{"compound": "monoclinic lanthanum tantalate", "space_group": "P21/c", "method": "HSE06 hybrid DFT", "remark": "doubtful: it includes the strain energy of another functional's geometry", "energy per atom referenced to the Pbca structure [meV atom⁻¹]": -19.32}